Computed values

Within the bands' velocities (r²SCAN, with PBEsol's spin-orbit correction), Pt4TeSe3 (Cm) (spin-orbit: if heavy) is found to have an unscreened free-carrier plasma energy (r2SCAN meta-GGA, any SOC correction included) of 4.43 eV.
Pt3Zn2Ga (Pmmm) (spin-orbit: if heavy) was studied in the bands' velocities (r²SCAN, with PBEsol's spin-orbit correction), where its unscreened free-carrier plasma energy (r2SCAN meta-GGA, any SOC correction included) equals 6.60 eV.
Within the bands' velocities (r²SCAN, with PBEsol's spin-orbit correction), the tantalum nitride Ta₂N (P3̄m1) (spin-orbit: if heavy) is found to have an unscreened free-carrier plasma energy (r2SCAN meta-GGA, any SOC correction included) of 6.14 eV.
Within the bands' velocities (r²SCAN, with PBEsol's spin-orbit correction), Pt4ZnSi3 (Pm) (spin-orbit: if heavy) is found to have an unscreened free-carrier plasma energy (r2SCAN meta-GGA, any SOC correction included) of 4.07 eV.
Within the bands' velocities (r²SCAN, with PBEsol's spin-orbit correction), the magnesium hafnium nitride Mg₂HfN₂ (P3̄m1) (spin-orbit: if heavy) is found to have an unscreened free-carrier plasma energy (r2SCAN meta-GGA, any SOC correction included) of 4.03 eV.
Within the bands' velocities (r²SCAN, with PBEsol's spin-orbit correction), the zirconium tantalum carbide ZrTa₂C₂ (Immm) is found to have an unscreened free-carrier plasma energy (r2SCAN meta-GGA, any SOC correction included) of 4.13 eV.
MgCu2Sn (P63/mmc) (spin-orbit: if heavy) was studied in the bands' velocities (r²SCAN, with PBEsol's spin-orbit correction), where its unscreened free-carrier plasma energy (r2SCAN meta-GGA, any SOC correction included) equals 5.09 eV.
TiW2C3 (P63/mmc) (spin-orbit: if heavy) was studied in the bands' velocities (r²SCAN, with PBEsol's spin-orbit correction), where its unscreened free-carrier plasma energy (r2SCAN meta-GGA, any SOC correction included) equals 2.43 eV.
the tantalum boride Ta₃B₂ (Cmmm) (spin-orbit: if heavy) was studied in the bands' velocities (r²SCAN, with PBEsol's spin-orbit correction), where its unscreened free-carrier plasma energy (r2SCAN meta-GGA, any SOC correction included) equals 4.54 eV.
Within the bands' velocities (r²SCAN, with PBEsol's spin-orbit correction), the hafnium zirconium nitride HfZrN₂ (P4/mmm) (spin-orbit: if heavy) is found to have an unscreened free-carrier plasma energy (r2SCAN meta-GGA, any SOC correction included) of 8.94 eV.
Within the bands' velocities (r²SCAN, with PBEsol's spin-orbit correction), rocksalt ThP (spin-orbit: if heavy) is found to have an unscreened free-carrier plasma energy (r2SCAN meta-GGA, any SOC correction included) of 5.63 eV.
intermetallic LiCu₂Sn (Pmmn) was studied in the bands' velocities (r²SCAN, with PBEsol's spin-orbit correction), where its unscreened free-carrier plasma energy (r2SCAN meta-GGA, any SOC correction included) equals 6.69 eV.
In₂SbTe (R3̄m) (spin-orbit: if heavy) was studied in the bands' velocities (r²SCAN, with PBEsol's spin-orbit correction), where its unscreened free-carrier plasma energy (r2SCAN meta-GGA, any SOC correction included) equals 5.46 eV.
the scandium hafnium nitride ScHf₄N₄ (I4/m) was studied in the bands' velocities (r²SCAN, with PBEsol's spin-orbit correction), where its unscreened free-carrier plasma energy (r2SCAN meta-GGA, any SOC correction included) equals 4.08 eV.
Within the bands' velocities (r²SCAN, with PBEsol's spin-orbit correction), NiPt2Sn4 (R-3m) (spin-orbit: if heavy) is found to have an unscreened free-carrier plasma energy (r2SCAN meta-GGA, any SOC correction included) of 5.87 eV.
the sodium lutetium sulfide Na₂LuS₂ (P3̄m1) (spin-orbit: if heavy) was studied in the bands' velocities (r²SCAN, with PBEsol's spin-orbit correction), where its unscreened free-carrier plasma energy (r2SCAN meta-GGA, any SOC correction included) equals 2.44 eV.